Calculations on CrNbO3 [R-3] with rMS-RPBEl yield a density of states within about 0.2 eV of the Fermi level of 0.391 states/eV per atom, a spin polarisation near the Fermi level of 53.16 % and a largest spin moment on one atom of 2.624 μB. Calculations on hexagonal MnSe [P63/mmc] with PBEsol+SOC (remark: not the ground state) yield a density of states within about 0.2 eV of the Fermi level of 0.787 states/eV per atom, a largest spin moment on one atom of 3.585 μB, a largest orbital moment on one atom, in size of 0.022 μB and a mean Fermi velocity of 3.239 10⁵ m/s. Calculations on trigonal Ti2PtS6 [P-3m1] with vdW-DF3-opt1 yield a density of states within about 0.2 eV of the Fermi level of 0.182 states/eV per atom. With GGA-PBEsol, we obtain for tetragonal AlGa2 [I4/mmm] a density of states within about 0.2 eV of the Fermi level of 0.378 states/eV per atom and a mean Fermi velocity of 12.80 10⁵ m/s. Calculations on tetragonal Ga2TeS [P4/mmm] with r²SCAN yield a density of states within about 0.2 eV of the Fermi level of 0.326 states/eV per atom and a mean Fermi velocity of 9.318 10⁵ m/s. Calculations on Ta4VWMn2 [P4/mmm] (+3% biaxial strain in the (001) plane) with AM05 yield a density of states within about 0.2 eV of the Fermi level of 0.775 states/eV per atom. Calculations on GdAu2Si2 [P4/nmm] with PBEsol+U yield a density of states within about 0.2 eV of the Fermi level of 0.286 states/eV per atom, a spin polarisation near the Fermi level of -0.45 % and a largest spin moment on one atom of 6.919 μB. With GGA-PBEsol, we obtain for monoclinic SnSTe [P2/m] a density of states within about 0.2 eV of the Fermi level of 0.210 states/eV per atom. Calculations on FeCo5 [Cmmm] with LDA yield a density of states within about 0.2 eV of the Fermi level of 1.132 states/eV per atom, a spin polarisation near the Fermi level of -60.09 % and a largest spin moment on one atom of 2.516 μB. Calculations on orthorhombic HfZr5GaSb2 [Amm2] (under biaxial strain of -3% in the (001) plane) with r2SCAN+SOC yield a density of states within about 0.2 eV of the Fermi level of 0.322 states/eV per atom, an energy relative to the unstrained cell of 27.40 meV/atom and a mean in-plane stress, positive in tension of -6.839 GPa. Calculations on tetragonal Ta6Mo [I4/mmm] (external pressure of 3 GPa) with LDA (VWN) yield a density of states within about 0.2 eV of the Fermi level of 1.188 states/eV per atom. With GGA-PBEsol, we obtain for orthorhombic Ti4MoGeSi2 [Imm2] (under biaxial strain of +2.4% in the (001) plane) a density of states within about 0.2 eV of the Fermi level of 0.628 states/eV per atom, an energy relative to the unstrained cell of 8.759 meV/atom and a mean in-plane stress, positive in tension of 3.861 GPa. Calculations on rhombohedral FeRh4Si2 [R-3m] with BLYP yield a density of states within about 0.2 eV of the Fermi level of 0.329 states/eV per atom, a spin polarisation near the Fermi level of 5.49 % and a largest spin moment on one atom of 2.974 μB. With TPSS, we obtain for cubic MnCoPtAl [F-43m] (under biaxial strain of +1% in the (110) plane) a density of states within about 0.2 eV of the Fermi level of 0.214 states/eV per atom, a mean Fermi velocity of 7.584 10⁵ m/s, a spin polarisation near the Fermi level of 89.81 % and a largest spin moment on one atom of 3.471 μB. Calculations on orthorhombic Ta4Pd [Fmmm] with r²SCAN yield a density of states within about 0.2 eV of the Fermi level of 0.995 states/eV per atom. Calculations on orthorhombic SrPd5Ga2 [Immm] (under biaxial strain of +2.4% in the (100) plane) with GGA-PBEsol yield a density of states within about 0.2 eV of the Fermi level of 0.314 states/eV per atom, an energy relative to the unstrained cell of 10.68 meV/atom and a mean in-plane stress, positive in tension of 3.829 GPa. With HSE12s, we obtain for tetragonal Ti4O5 [I4/m] (under biaxial strain of +2% in the (001) plane, other dimensions fixed) a density of states within about 0.2 eV of the Fermi level of 0.209 states/eV per atom, an energy relative to the unstrained cell of 12.97 meV/atom and a mean in-plane stress, positive in tension of 10.16 GPa. With PBEsol+SOC, we obtain for rhombohedral Ba2IrAu [R3m] a density of states within about 0.2 eV of the Fermi level of 0.808 states/eV per atom. With r²SCAN, we obtain for HfZr4Zn [P4/mmm] (+1.5% biaxial strain in the (100) plane, other dimensions held) a density of states within about 0.2 eV of the Fermi level of 1.265 states/eV per atom, an energy relative to the unstrained cell of 6.315 meV/atom and a mean in-plane stress, positive in tension of 3.158 GPa. With r²SCAN, we obtain for hexagonal MgZr4InC2 [P-6m2] a density of states within about 0.2 eV of the Fermi level of 0.556 states/eV per atom. Calculations on tetragonal KGeO [I4/mmm] with r²SCAN yield a density of states within about 0.2 eV of the Fermi level of 0.312 states/eV per atom. Calculations on HfMnRhCo [F-43m] with WC yield a density of states within about 0.2 eV of the Fermi level of 0.507 states/eV per atom, a mean Fermi velocity of 3.220 10⁵ m/s, a spin polarisation near the Fermi level of 16.34 % and a largest spin moment on one atom of 3.514 μB. Calculations on monoclinic Si2BGe [C2/m] with HSE (remark: doubtful: a label or description may not fit the structure that was computed) yield a density of states within about 0.2 eV of the Fermi level of 0.370 states/eV per atom. Calculations on hexagonal Zr2SiC [P63/mmc] (under biaxial strain of +1% in the (0001) plane) with GGA-PBEsol yield a density of states within about 0.2 eV of the Fermi level of 0.362 states/eV per atom, an energy relative to the unstrained cell of 2.847 meV/atom and a mean in-plane stress, positive in tension of 2.825 GPa. Calculations on CoNiCu4Al4 [Cm] (at 3 GPa) with GGA-PBEsol yield a density of states within about 0.2 eV of the Fermi level of 0.532 states/eV per atom. Calculations on cubic La2AgPb [Fm-3m] with WC yield a density of states within about 0.2 eV of the Fermi level of 1.073 states/eV per atom and a mean Fermi velocity of 2.278 10⁵ m/s. Calculations on 1T-ZrTe2 [P-3m1] (-1% uniaxial strain along [11-20]) with HSE06+D3(BJ) yield a density of states within about 0.2 eV of the Fermi level of 0.148 states/eV per atom. Calculations on monoclinic Cu2HgGeSeTe3 [Cm] (at the lattice parameters of Cu2HgGeSTe3) with GGA-PBEsol yield a density of states within about 0.2 eV of the Fermi level of 0.065 states/eV per atom. Calculations on tetragonal ZrVCu2Pb4 [P4mm] with HSE yield a density of states within about 0.2 eV of the Fermi level of 0.408 states/eV per atom, a spin polarisation near the Fermi level of 12.47 % and a largest spin moment on one atom of 3.044 μB. Calculations on tetragonal Ti2CrRh [P4/mmm] with GGA-PBEsol yield a density of states within about 0.2 eV of the Fermi level of 0.777 states/eV per atom and a mean Fermi velocity of 3.118 10⁵ m/s. Calculations on CoAl8 [I4/mmm] with BEEF-vdW yield a density of states within about 0.2 eV of the Fermi level of 0.549 states/eV per atom. Calculations on tetragonal BaMn2PSb [I4mm] (at the lattice parameters of BaMn2PAs) with HSE yield a density of states within about 0.2 eV of the Fermi level of 0.317 states/eV per atom, a spin polarisation near the Fermi level of -23.92 % and a largest spin moment on one atom of 2.572 μB.